Computed values

HfSiO4 (No. 141), missing Si atom, spin magnetic moments of 1 and 0 μB in charge states -3 and -4, respectively, metastable in charge state -4; HSE06 + one-dimensional multiphonon theory (remark: one charge is never the lowest (negative U); the carrier changes its orbital on the way; from an extrapolated curve; other routes probably dominate; depends on where the coupling is taken; such values missed their lab check badly, and real capture can be far faster); σp(T = 300 K) for direct multiphonon capture of a hole at a defect of charge -4 5.4e-20 cm²; σp(T = 150 K) for direct multiphonon capture of a hole at a defect of charge -4 9.6e-21 cm²; σp(T = 450 K) for direct multiphonon capture of a hole at a defect of charge -4 2.7e-19 cm²; nonradiative hole capture coefficient at 300 K, direct multiphonon emission, for a centre initially in charge state -4 3.3e-13 cm³/s; thermal activation energy of σp near 300 K, hole capture by the defect in charge state -4 0.09 eV
4H-SiC (No. 186), Ti at an interstitial site, spin magnetic moments of 2 and 3 μB in charge states +2 and +1, respectively; HISS + one-dimensional multiphonon theory with HSE06 coupling (remark: other routes probably dominate; depends on where the coupling is taken; such values missed their lab check badly, and real capture can be far faster); direct non-radiative multiphonon capture cross-section for electrons at 300 K, defect initially in charge state +2 1.4e-20 cm²
sapphire (Al2O3), S at the O position, spin magnetic moments of 1 and 0 μB in charge states +3 and +2, respectively, metastable in charge state +2; HISS + one-dimensional multiphonon theory with HSE06 coupling (remark: it has rearranged away from the named sites; one charge is never the lowest (negative U); one vibration describes it poorly; the carrier changes its orbital on the way; from an extrapolated curve; the repulsion is overstated; such values missed their lab check badly, and real capture can be far faster); σp(T = 300 K) for direct multiphonon capture of a hole at a defect of charge +2 2e-19 cm²
MgO, P at the O position, spin magnetic moments of 0 and 1 μB in charge states +3 and +2, respectively; HSE06 + one-dimensional multiphonon theory (remark: it has rearranged away from the named sites; a lower electronic state was found; one charge is never the lowest (negative U); the carrier changes its orbital on the way; one vibration describes it poorly; from an extrapolated curve; other routes probably dominate; such values missed their lab check badly, and real capture can be far faster); direct non-radiative multiphonon capture cross-section for electrons at 300 K, defect initially in charge state +3 2.4e-16 cm²; direct non-radiative multiphonon capture cross-section for electrons at 150 K, defect initially in charge state +3 2.7e-16 cm²; direct non-radiative multiphonon capture cross-section for electrons at 450 K, defect initially in charge state +3 3.3e-16 cm²; direct multiphonon electron capture coefficient at 300 K for the defect in charge state +3 4.7e-09 cm³/s; Ea of the electron capture cross section around 300 K, defect initially in charge state +3 0.01 eV
wurtzite GaN (P63mc), Pd on Ga's site, net spin 2 μB at charge +1 and 3 μB at charge 0; DD-r²SCAN + one-dimensional multiphonon theory with HSE06 coupling (remark: from an extrapolated curve; such values missed their lab check badly, and real capture can be far faster); σp(T = 300 K) for direct multiphonon capture of a hole at a defect of charge 0 9e-17 cm²
monoclinic HfO2, Au at the Hf position, spin magnetic moments of 1 and 0 μB in charge states +2 and +1, respectively; HISS + one-dimensional multiphonon theory with HSE06 coupling (remark: the host also self-traps holes; such values missed their lab check badly, and real capture can be far faster); σp(T = 300 K) for direct multiphonon capture of a hole at a defect of charge +1 9.1e-19 cm²
beta-Si3N4 (No. 176), As at the Si position, spin magnetic moments of 1 and 0 μB in charge states -2 and -3, respectively; DD-r²SCAN + one-dimensional multiphonon theory with HSE06 coupling (remark: it has rearranged away from the named sites; one charge is never the lowest (negative U); other routes probably dominate; the repulsion is overstated; such values missed their lab check badly, and real capture can be far faster); direct non-radiative multiphonon capture cross-section for electrons at 300 K, defect initially in charge state -2 6.4e-22 cm²
diamond cubic Si (Fd-3m), Ti on Si's site, net spin 0 μB at charge 0 and 1 μB at charge -1; HSE06 + one-dimensional multiphonon theory (remark: from an extrapolated curve; other routes probably dominate; such values missed their lab check badly, and real capture can be far faster); direct non-radiative multiphonon capture cross-section for electrons at 300 K, defect initially in charge state 0 2.1e-17 cm²; direct non-radiative multiphonon capture cross-section for electrons at 150 K, defect initially in charge state 0 7.9e-18 cm²; direct non-radiative multiphonon capture cross-section for electrons at 450 K, defect initially in charge state 0 4.4e-17 cm²; direct multiphonon electron capture coefficient at 300 K for the defect in charge state 0 4.3e-10 cm³/s; Ea of the electron capture cross section around 300 K, defect initially in charge state 0 0.05 eV
GaAs, Cr at the Ga position, spin magnetic moments of 3 and 4 μB in charge states 0 and -1, respectively; r²SCAN + one-dimensional multiphonon theory with HSE06 coupling (remark: from an extrapolated curve; other routes probably dominate; such values missed their lab check badly, and real capture can be far faster); direct non-radiative multiphonon capture cross-section for electrons at 300 K, defect initially in charge state 0 5e-20 cm²; σp(T = 300 K) for direct multiphonon capture of a hole at a defect of charge -1 6.3e-22 cm²
Ge, vacancy neighboring H at an interstitial site, spin magnetic moments of 1 and 0 μB in charge states -2 and -3, respectively; HISS + one-dimensional multiphonon theory with HSE06 coupling (remark: the carrier changes its orbital on the way; other routes probably dominate; such values missed their lab check badly, and real capture can be far faster); direct non-radiative multiphonon capture cross-section for electrons at 300 K, defect initially in charge state -2 8e-17 cm²
alpha-quartz SiO2, Be at the Si position, spin magnetic moments of 1 and 0 μB in charge states +1 and 0, respectively; HISS + one-dimensional multiphonon theory with HSE06 coupling (remark: the same atoms are lower as another defect; the spin is unsure; the carrier changes its orbital on the way; from an extrapolated curve; such values missed their lab check badly, and real capture can be far faster); σp(T = 300 K) for direct multiphonon capture of a hole at a defect of charge 0 3.2e-15 cm²
monoclinic Ga2O3, C at the O position, O site type: 3 × Ga at mean 1.87 Å, spin polarization 1 μB at q = +5 and 0 μB at q = +4; r²SCAN + one-dimensional multiphonon theory with HSE06 coupling (remark: it has rearranged away from the named sites; the same atoms are lower as another defect; an unsure charge correction; one vibration describes it poorly; one charge would lose its carrier to a band; other routes probably dominate; depends on where the coupling is taken; such values missed their lab check badly, and real capture can be far faster); direct non-radiative multiphonon capture cross-section for electrons at 300 K, defect initially in charge state +5 7.7e-18 cm²
zinc-blende InP (F-43m), Ga on P's site, net spin 2 μB at charge +2 and 3 μB at charge +1; DD-r²SCAN + one-dimensional multiphonon theory with HSE06 coupling (remark: one charge is never the lowest (negative U); the same atoms are lower as another defect; the spin is unsure; such values missed their lab check badly, and real capture can be far faster); σp(T = 300 K) for direct multiphonon capture of a hole at a defect of charge +1 2.6e-16 cm²
bixbyite In2O3 (Ia-3), Ni on In's site, on the In site with 6 O neighbours at a mean 2.18 Å, net spin 0 μB at charge +1 and 1 μB at charge 0; HISS + one-dimensional multiphonon theory with HSE06 coupling (remark: a lower electronic state was found; the host also self-traps holes; other routes probably dominate; such values missed their lab check badly, and real capture can be far faster); σp(T = 300 K) for direct multiphonon capture of a hole at a defect of charge 0 2.8e-16 cm²
InGaZnO4 (No. 10), Al at the Zn position neighboring a missing O atom, ordered-cation model, O site with local environment In×3, Zn×1, mean 2.12 Å, N↑ − N↓ equivalent to 0 μB at q = +3 and 1 μB at q = +2; HSE06 + one-dimensional multiphonon theory (remark: one charge is never the lowest (negative U); the pair isn't bound at some charges; from an extrapolated curve; near or past the s-wave limit, so it only shows fast capture; such values missed their lab check badly, and real capture can be far faster); direct non-radiative multiphonon capture cross-section for electrons at 300 K, defect initially in charge state +3 7.6e-12 cm²; direct non-radiative multiphonon capture cross-section for electrons at 150 K, defect initially in charge state +3 1.5e-11 cm²; direct non-radiative multiphonon capture cross-section for electrons at 450 K, defect initially in charge state +3 5e-12 cm²; direct multiphonon electron capture coefficient at 300 K for the defect in charge state +3 0.00018 cm³/s; Ea of the electron capture cross section around 300 K, defect initially in charge state +3 -0.03 eV
m-ZrO2, Li at the Zr position, spin magnetic moments of 1 and 0 μB in charge states -2 and -3, respectively; HSE06 + one-dimensional multiphonon theory (remark: one charge is never the lowest (negative U); the host also self-traps holes; from an extrapolated curve; near or past the s-wave limit, so it only shows fast capture; such values missed their lab check badly, and real capture can be far faster); σp(T = 300 K) for direct multiphonon capture of a hole at a defect of charge -3 2.9e-12 cm²; σp(T = 150 K) for direct multiphonon capture of a hole at a defect of charge -3 6.2e-12 cm²; σp(T = 450 K) for direct multiphonon capture of a hole at a defect of charge -3 1.7e-12 cm²; nonradiative hole capture coefficient at 300 K, direct multiphonon emission, for a centre initially in charge state -3 1.8e-05 cm³/s; thermal activation energy of σp near 300 K, hole capture by the defect in charge state -3 -0.03 eV